Simulation summary

Fe5B2P in I4/mcm, neutral vacant phosphorus site, in the phosphorus-rich limit by r2SCAN → formation energy 2.11 eV
Ca6SnO8 in Fm-3m, neutral vacant calcium site, in the calcium-rich limit by r2SCAN → formation energy 9.60 eV
YRu2Si2 in I4/mmm, neutral vacant yttrium site, in the yttrium-rich limit by r2SCAN → formation energy 5.09 eV
Ge(TeO3)2 in P21/c, neutral O vacancy, site 4e at 0.27 0.71 0.59, O-rich by r2SCAN → formation energy 3.25 eV
Nb3Rh in Pm-3n, neutral Rh vacancy, Rh-rich by r2SCAN → formation energy 4.72 eV
C10H14Cl4CoN4 in C2/c, neutral vacant nitrogen site, 8f site at (0.17, 0.38, 0.96), N-rich conditions by r2SCAN+rVV10 → formation energy 4.06 eV
Pt5InP in P4/mmm, neutral vacant phosphorus site, in the phosphorus-rich limit by r2SCAN → formation energy 3.08 eV
monoclinic MnSb2S4, neutral vacant sulfur site, under S-rich conditions, 4i site with fractional coordinates 0.01, 0, 0.17 by r2SCAN+rVV10 → formation energy 2.01 eV
cattierite (cobalt disulfide), neutral vacant cobalt site, in the cobalt-rich limit by r2SCAN → formation energy 1.59 eV
GdFeO3-type YVO3, neutral vacant yttrium site, in the yttrium-rich limit by r2SCAN+U → formation energy 7.06 eV
Al4Sb3As in P-43m, neutral vacant arsenic site, in the arsenic-rich limit by r2SCAN+rVV10 → formation energy 4.65 eV
η-Fe5Si3, neutral vacant iron site, 4d (1/3, 2/3, z) with z = 0, Fe-rich chemical potentials by r2SCAN (remark: Another defect let the crystal relax to a form that is 3 meV per atom lower, so the crystal may be unstable, though in a metal so small a gain may come from the sampling of k-points) → formation energy 1.03 eV
LaRu2Ge2 in I4/mmm, neutral Ru vacancy, Ru-rich by r2SCAN → formation energy 1.54 eV
MnGeON in P4/nmm, neutral vacant nitrogen site, in the nitrogen-rich limit by r2SCAN+rVV10 (remark: Another defect let the crystal relax to a form that is 36 meV per atom lower, so the crystal is unstable at 0 K, and these numbers are for the undistorted form) → formation energy 2.12 eV
monoclinic perovskite bismuth scandate, neutral vacant oxygen site, 8f site at (0.15, 0.03, 0.83), O-rich conditions by r2SCAN → formation energy 4.60 eV
magnesium orthovanadate in Cmce, neutral vacant vanadium site, in the vanadium-rich limit by r2SCAN → formation energy 13.15 eV
Ba4SiP4 in P-43n, neutral vacant silicon site, Si-rich chemical potential, lattice site 6c, frac. coords. [0.25, 0.5, 0] by r2SCAN+rVV10 → formation energy 2.61 eV
Ca2B2O5 in P21/c, neutral Ca vacancy, site 4e at 0.21 0.05 0.29, Ca-rich by r2SCAN → formation energy 10.59 eV
double perovskite La2ZnPtO6, neutral vacant zinc site, in the zinc-rich limit by r2SCAN → formation energy 4.25 eV
2H-tungsten diselenide in P63/mmc, neutral vacant selenium site, in the selenium-rich limit by r2SCAN+rVV10 → formation energy 3.10 eV
chalcopyrite magnesium silicon arsenide in I-42d, neutral vacant arsenic site, in the arsenic-rich limit by r2SCAN → formation energy 3.12 eV
strontium tellurite in P21/c, neutral vacant tellurium site, in the tellurium-rich limit by r2SCAN → formation energy 5.75 eV
scheelite-type lutetium orthovanadate, neutral vacant lutetium site, in the lutetium-rich limit by r2SCAN → formation energy 14.80 eV
LaPdIn4 in Cmcm, neutral In vacancy, site 4c at 0 0.57 0.25, In-rich by r2SCAN → formation energy 1.06 eV
CaYPd4Al2 in P-6m2, neutral vacant palladium site, palladium-rich environment, 2h position, fractional coordinates 1/3, 2/3, 0.19 by r2SCAN → formation energy 1.67 eV
Ti5CN4 in R-3m, neutral vacant carbon site, in the carbon-rich limit by r2SCAN → formation energy 1.14 eV
C4H8N2O3 in P21/c, neutral vacant carbon site, Wyckoff 4e, x = 0.26, y = 0.66, z = 0.47, carbon-rich growth conditions by r2SCAN+rVV10 → formation energy 0.09 eV
BaZn2Si2O7 in Cmcm, neutral vacant oxygen site, Wyckoff site 16h, x = 0.13, y = 0.31, z = 0.54, oxygen-rich growth by r2SCAN → formation energy 5.15 eV
In6S7 in P21/m, neutral In vacancy, site 2e at 0.47 0.25 0.78, In-rich by r2SCAN → formation energy 0.42 eV
BaSrFe4O8 in P-31m, neutral vacant iron site, in the iron-rich limit by r2SCAN+U → formation energy 7.48 eV
AgScP2S6 in P-31c, neutral vacant sulfur site, in the sulfur-rich limit by r2SCAN+rVV10 → formation energy 1.61 eV
Cu2V2O7 in Fdd2, neutral O vacancy, site 16b at 0.1 0.09 0.7, O-rich by r2SCAN → formation energy 2.09 eV